Calculations on ordered TiPdCuIn0.5Al0.5 (P-4m2, #115) with PET-OMat-S (machine-learned potential) (remark: without LO-TO splitting) yield a maximum zone-center phonon frequency (no LO-TO splitting) of 286 cm-1.
With PET-OMAD-S (machine-learned potential), we obtain for TiCd2Sn (P4/mmm) (remark: without LO-TO splitting) a maximum zone-center phonon frequency (no LO-TO splitting) of 207 cm-1.
Calculations on Nb2Pd (I4/mcm) with PBEsol (remark: without LO-TO splitting) yield a maximum zone-center phonon frequency (no LO-TO splitting) of 308 cm-1.
Calculations on XA-type AlCoTi2 with EAM (force field) (remark: without LO-TO splitting) yield a maximum zone-center phonon frequency (no LO-TO splitting) of 265 cm-1.
With PBEsol, we obtain for Mo5Sc (C2/m, #12) (+1.5% biaxial strain in the (001) plane) (remark: without LO-TO splitting) a maximum zone-center phonon frequency (no LO-TO splitting) of 288 cm-1.
With HSE06, we obtain for GaAgPd4P (P4/mmm, #123) (remark: without LO-TO splitting) a maximum zone-center phonon frequency (no LO-TO splitting) of 321 cm-1.
Calculations on IrNbSi (F-43m, #216) with LDA (remark: without LO-TO splitting) yield a maximum zone-center phonon frequency (no LO-TO splitting) of 288 cm-1.
Calculations on Ge3Si2C (P3m1, #156) (+1% biaxial strain in the (10-10) plane) with r2SCAN (remark: without LO-TO splitting) yield a maximum zone-center phonon frequency (no LO-TO splitting) of 735 cm-1.
Calculations on In4NP2Bi (P3m1, #156) with r2SCAN (remark: without LO-TO splitting) yield a maximum zone-center phonon frequency (no LO-TO splitting) of 518 cm-1.
Calculations on AlNi2 (Cmc21, #36) (at 10 GPa) with HSE06 (remark: without LO-TO splitting) yield a maximum zone-center phonon frequency (no LO-TO splitting) of 390 cm-1.
With PBEsol, we obtain for CsCl-type CdLa (remark: without LO-TO splitting) a maximum zone-center phonon frequency (no LO-TO splitting) of 102 cm-1.
With PBEsol, we obtain for K2NiF4-type ZrBa2O4 (+6.75% shear strain between [110] and [001]) (remark: without LO-TO splitting) a maximum zone-center phonon frequency (no LO-TO splitting) of 534 cm-1.